Computed values

CaCuNiF₆ [P4₂nm]
functional: r2SCAN+U
mass density: 4.06 g/cc

Sr6CrRu2O12 [C2/m]
functional: r2SCAN+U
mass density: 5.67 g/cc

Sr3Ti2O6 [Immm]
functional: r2SCAN+U
mass density: 4.86 g/cc

Ba2CoPdO6 [C2/m]
functional: r2SCAN+U
mass density: 6.61 g/cc